DFT results

At the DFT (PBEsol) level, SnPdAuGa [P3m1] shows a bulk modulus of 111 GPa.
At the PET-OMAD-S (machine-learned potential) level, SrAuSb [P63/mmc] shows a bulk modulus of 53 GPa.
According to PET-MAD-S 1.6 (machine-learned potential), ordered MoAs0.5P0.5 [P-6m2] has a bulk modulus of 182 GPa.
According to PBE+D3(BJ), Mg3SrO4 [Pm-3m] has a bulk modulus of 128 GPa.